Computed values

| compound | space group | functional | remark | E_f [eV per atom] |
|---|---|---|---|---|
| Ba8Rh2AsP | P-1, no. 2 | optPBE-vdW | doubtful: it includes the strain energy of another functional's geometry | -0.57 |
| Co12NiPd3 | P-6m2, no. 187 | r²SCAN | doubtful: it includes the strain energy of another functional's geometry | 0.05 |